Calculated properties

r2SCAN meta-GGA gives CaB2C6 [Fmm2, #42] a calculated band gap Eg of 0.74 eV.
r2SCAN meta-GGA predicts that SmPtAl [Pnma, #62] has a ħω_p,a of 3.5 eV, a ħω_p,b of 3.7 eV and a ħω_p,c of 2.7 eV.
r²SCAN+rVV10 gives Ag2NbF8 [C2/m, #12] (remark: has imaginary modes; may be too low, without LO-TO splitting) a frequency of the highest phonon mode of 681 cm⁻¹.
r²SCAN + spin-orbit coupling gives electron carriers in Ag3O [P-31m, #162] (remark: The undoped crystal's own electrons and holes change the coefficient by 10 μV/K or more up to 10²⁰ per cm³ at 300 K, up to 10²¹ at 600 K and up to 10²¹ at 900 K, and the second set's often at heavier doping and lower temperature too. Those values hang on the overlap, and on giving electrons and holes the same relaxation time. r2SCAN can close a real gap. HSE06 gives these bands no gap) a S at carrier concentration 1e+18 cm⁻³ and T = 900 K of -19 μV/K, a S at carrier concentration 1e+19 cm⁻³ and T = 900 K of -19 μV/K, a S at carrier concentration 1e+20 cm⁻³ and T = 900 K of -21 μV/K and a S at carrier concentration 1e+21 cm⁻³ and T = 900 K of -37 μV/K.
r²SCAN+U gives CoTeO3 [Pnma] a per-axis rms displacement of Co atoms from equilibrium at 298 K of 0.081 Å, a per-axis rms displacement of Te atoms from equilibrium at 298 K of 0.069 Å and a per-axis rms displacement of O atoms from equilibrium at 298 K of 0.086 Å.
r²SCAN+U+rVV10 predicts that VOCl [Pmmn, #59] (calculated at 300 K) has a median vg of heat-carrying phonons along the direction of lowest κ of 1.5 km/s and a τ_median of heat carriers along the axis of smallest κ of 51 ps.
r2SCAN meta-GGA predicts that Ca4Ti4GeSi3O20 [P1, #1] (remark: signs depend on the cell's orientation) has a SHG tensor component d22 of 2.87 pm/V, a SHG tensor component d12 of -0.89 pm/V, a SHG tensor component d11 of -0.68 pm/V, a SHG tensor component d16 of 0.62 pm/V, a SHG tensor component d32 of 0.41 pm/V and a SHG tensor component d23 of 0.37 pm/V.
r²SCAN+rVV10 gives Ca2Ga2O2Se3 [P-3m1, #164] a root-mean-square displacement of selenium along the c axis at 298 K of 0.104 Å and a √⟨u_⊥c²⟩ of Se at 298 K of 0.091 Å.
r²SCAN + spin-orbit coupling predicts that valence-band holes in kesterite-type Ag2ZnGeS4 has a peak thermoelectric power factor per relaxation time at 300 K of 24 ×10¹⁰ W/(m K² s), a peak thermoelectric power factor per relaxation time at 600 K of 44 ×10¹⁰ W/(m K² s) and a peak thermoelectric power factor per relaxation time at 900 K of 52 ×10¹⁰ W/(m K² s).
HSE06 + spin-orbit coupling predicts that electron carriers in GaNb3O9 [Pmc2_1, #26] has a S at carrier concentration 1e+18 cm⁻³ and T = 600 K of -704 μV/K, a S at carrier concentration 1e+19 cm⁻³ and T = 600 K of -506 μV/K, a S at carrier concentration 1e+20 cm⁻³ and T = 600 K of -310 μV/K and a S at carrier concentration 1e+21 cm⁻³ and T = 600 K of -129 μV/K.
r²SCAN+rVV10 predicts that Al3AsSe3 [Cm, #8] (calculated at 300 K) has a wavenumber below which vibrational modes carry 50% of the heat current of 53 cm⁻¹ and a wavenumber below which vibrational modes carry 90% of the heat current of 116 cm⁻¹.
r2SCAN meta-GGA predicts that double perovskite LiSr2ReO6 [I4/m, #87] has an average on-site harmonic force constant for lithium of 51 N/m, an average on-site harmonic force constant for strontium of 95 N/m, an average on-site harmonic force constant for rhenium of 747 N/m and an average on-site harmonic force constant for oxygen of 213 N/m.